Computed values

r²SCAN+DMFT at 600 K with U = 6.2 eV and a fixed double counting gives Co4Fe9 in I4/m (u: 6.2, double counting: fixed, bands: r2scan, kelvin: 600) a share of the density of states projected onto magnetic ions at the poorer gap edge in dynamical mean-field theory (0 if there is no gap or a wide band sets it) of 0.00 %.

r²SCAN+rVV10 gives ZrInSbO6 in P4_2nm a calculated density of 6.31 g/cm³, a decomposition energy (negative if stable) of 34 meV per atom and a cohesive energy of the solid of 5.60 eV per atom.